Calculated properties

formula  space group  theory  volume [Å³ per atom]
ilmenite-type ZnTiO3  R-3, no. 148  PBE0  10.3
RbCu5V3O13  P-1, no. 2  r²SCAN+U  12.2